Computed values

According to DFT-r2SCAN, an O atom (bonded to 1 In, 1 Ga and 1 Zn; 3.51 Å from the defect) at an O vacancy (charge 0; the missing O was bonded to 1 In and 2 Ga; nearest metals Ga at 1.5 Å, In at 1.9 Å, Ga at 2.7 Å, Zn at 3.2 Å and Zn at 3.3 Å) in low-density amorphous InGaZnO4 (4.75 g/cm³) (remark: not checked against measurements; a learned potential made the glass; with the core hole its sign may differ) has an initial-state O 1s core-level shift (CLS) from the mean O binding energy in the defect-free film of -0.32 eV and an O 1s binding energy shift in the initial-state approximation, relative to the same atom without the defect of -0.32 eV.